crystal  space group  system  functional  remark  isotropic hf interaction constant a of ⁶⁹Ga [MHz]  Ga-69 dipolar hyperfine constant A_dip (A∥ = A_iso + 2A_dip) [MHz]
wurtzite GaN  P63mc  F on N's site next to a vacancy of Ga, charge +1, spin 1, about Cs symmetry, nucleus: Ga with 4 N at 1.87 to 1.98 Å, 4.68 Å from the atom with the most spin  DD-PBE0 on HSE06 geometries  the ground state is unsure; the isotropic part lacks core polarization  -12.6  0.96